First-principles data

At the rev-vdW-DF2 level, the band of the symmetric C-H stretch of CH3 bonded to Si (one mode per cell) at the reacting site after the step SiH3CH3(g) → SiH2CH3* + H* (at the two atoms of one dimer (bare Si and bare Si)) on bare Si(001) slab with the (2×1) reconstruction (slab model with a cell area of 2.4 nm²) (remark: the product may have lower forms) shows a band position (harmonic approximation) of 2938 cm^-1.
According to rev-vdW-DF2, the band of the symmetric C-H stretch of CH3 bonded to Si (3 modes per cell) at the reacting site after the step O-H* + SiMe3(OEt) → O-SiMe3* + EtOH on a-SiO₂ with 4.1 surface OH sites per nm² (slab model with a cell area of 1.5 nm²) (remark: such values missed their lab check in r2SCAN+rVV10; one small patch, and a learned potential made the glass; the product may have lower forms) has an intensity-weighted band centre (harmonic) of 2937 cm^-1.